Si(100)-(2×1), with one Cl on each dimer atom, etch step (*Si)GeCl3 → *SiCl + GeCl2(g) (GeCl2 leaving; once the site has reacted with 2 Cl2; Ge in place of the reacting Si atom), 1.18 nm² cell by transition-state theory on r2SCAN+rVV10 (remark: this method missed its lab check on barriers; includes the strain of a crowded layer) → common logarithm of the elementary-step rate constant in s⁻¹ at 25 °C, referenced to an intermediate 8.3, common logarithm of the elementary-step rate constant in s⁻¹ at 250 °C, referenced to an intermediate 10.2, common logarithm of the elementary-step rate constant in s⁻¹ at 600 °C, referenced to an intermediate 11.2
reactant complex of the gas-phase reaction Hf(N(CH3)2)4 + SiH(NH2)3 → HfH(N(CH3)2)3 + Si(NH2)3(N(CH3)2), singlet; second reactant: a molecular model of a hydride on nitride; surface modeled: silicon nitride by ωB97X-D3(BJ) → silicon–nitrogen distance for the bond that the reaction forms 1.84 Å, Mayer bond index of the Si-N bond that the reaction creates 0.81
orthorhombic CuNi2Ti (Pmmn), with the a axis shorter than b by r2SCAN (remark: not checked against measurements) → areal ballistic conductance for transport normal to the (111) plane 0.632 ×10¹⁵ S/m², ⟨G/A⟩ in the ballistic limit, averaged over all plane normals 0.637 ×10¹⁵ S/m²
hexagonal zirconium diboride (P6/mmm), Al diffusion via vacancies, on Zr's site, paired with a vacancy of Zr, rich limits set by the pure elements or spontaneous vacancies, ignoring other compounds by PBEsol on r2SCAN geometries (remark: the same calculation in r2SCAN missed its lab check; may not be converged with the cell's size; diffusion in real samples may be far faster) → activation energy of diffusion with equilibrium vacancies, Zr-rich 10.80 eV, activation energy of diffusion with equilibrium vacancies, B-rich 7.56 eV
HfZrO4 (Pc), vacancy of O next to a vacancy of Zr, polar orthorhombic phase, Hf and Zr in alternate (001) planes, charge -3, spin 1/2, on the O site with 1 Hf and 2 Zr at a mean 2.11 Å, about C1 symmetry, nucleus: Hf with 6 O at 2.02 to 2.22 Å, 3.53 Å from the atom with the most spin by HSE06 → spin-up minus spin-down electron count in the atom's Voronoi cell 0.289 electrons, s-orbital spin population in the atom's PAW sphere 0.006 electrons, spin-up minus spin-down p occupation in the atom's PAW sphere 0.006 electrons, integrated d spin density inside the atomic PAW sphere 0.139 electrons
gas-phase dissociative ionization e⁻ + BEtCl2 → BCl2⁺ + C2H5 + 2 e⁻ by B2GP-PLYP-D3(BJ)//ωB97X-D3(BJ) (remark: not checked against measurements) → thermodynamic threshold energy at 0 K 11.61 eV
Al_Ti at the 180° (100) domain wall in tetragonal PbTiO3, with a and b clamped to SrTiO3, charge -1, defect at (0.5, 0.5, 0.5) of the non-polar parent's cell, one defect per 65 Å² of wall, wall moving held flat by r2SCAN+rVV10 (remark: not checked against measurements) → clean-wall barrier for an equal wall area 0.317 eV
the reaction Ru(CO)4(g) → Ru(s) + 4 CO(g) by ωB97M-V with measured sublimation enthalpies (remark: this method missed its lab check) → enthalpy change of the reaction at 298 K 0.10 eV
interstitial N at the coincidence interface of Al3Sc(111) with N-terminated TiN(111), one solute atom per 0.87 nm², matched at 1:4 surface cells, rotated by 0°, TiN strained by -3.4% and -3.4% by PBEsol (remark: not checked against measurements; an idealized interface, with no sites tried inside the TiN) → ΔE_seg for the preferred segregation site, vs an interstitial site in bulk Al3Sc (<0 = bound) 0.03 eV
the gas-phase dissociative ionization e⁻ + 1,2,4,5-C6H2F4 → C6H2F3⁺ (SMILES Fc1[c]cc(F)c(F)c1) + F + 2 e⁻, parent molecule: 1,2,4,5-tetrafluorobenzene by B2GP-PLYP-D3(BJ)//ωB97X-D3(BJ) (remark: this method's mean absolute error is over its lab check's limit) → thermodynamic threshold energy at 0 K 14.55 eV
methyl-terminated amorphous SiO2 with residual OH (2.8 Si-CH3 and 1.4 OH per nm²), a model of SiOCH, reaction C-H* + RuO4 → C-(RuO4·H)* at a full inhibitor layer of HCOOH (bound by HCOOH + OH* → CHO2* + H2O; 1.4 per nm²), 1.45 nm² cell by rev-vdW-DF2//r2SCAN+rVV10 (remark: not checked against measurements; one patch of a glass that a learned potential made; the slab may have a lower form) → E_TS − E(separated reactants) 0.88 eV, reaction barrier from the adsorbed state 1.27 eV, inhibitor-induced shift in transition-state energy (inhibited minus uninhibited surface, each at its best site) 0.05 eV, energy change of reaction from isolated reactants to adsorbed products -0.93 eV
slab model of the orthorhombic Pca21 ZrO2 (111) surface (free-standing, 2 cation layers), polar axis c, with 4 × (O replaced by 2 F) on each face per 46 Å² cell, faces named by its polarization as cut by r2SCAN+rVV10 (remark: not checked against measurements; the film left that phase as it relaxed, and what it became depends on the search; the phase may yet survive in DFT) → surface excess energy per unit area, averaged over the top and bottom surfaces and referenced to the crystal and free HF and H2O at 0 K -1.090 J m⁻², E_form referenced to monoclinic P21/c bulk and free molecular HF and H2O at 0 K -743.5 meV per cation, reaction energy ΔE_r of the pristine film with HF, releasing H2O, per O replaced by 2 F (negative if favourable) -1.815 eV, difference in vacuum energy level, positively poled face minus negatively poled face 0.43 eV